First-principles data

Ba₂CuCrF₈ (Fmmm) was studied in PBEsol, where its highest spin moment of any atom equals 3.463 Bohr magnetons.
AgMnO2 (P63/mmc) was studied in HSE03, where its highest spin moment of any atom equals 3.592 Bohr magnetons.